Computed values

Within BEEF-vdW, Li₂MgO₂ (space group P-3m1) is found to have a calculated Eg (direct) of 4.92 eV.
Within r²SCAN, interstitial H in Tb2ThNi2 (space group C2/m) (remark: 4f moments left out) is found to have a H binding energy (one added atom) of 0.75 eV, a relaxation volume of one H interstitial of 0.6 Å3 and a change in total magnetization of the cell upon insertion of one H atom of 0.00 μB.
Na₃SbO₃ (space group I-43m) was studied in r²SCAN, where its ΔHf equals -1.70 eV atom⁻¹.
LuYTe₃ (space group R-3) was studied in r²SCAN+rVV10, where its ΔHf equals -1.60 eV atom⁻¹.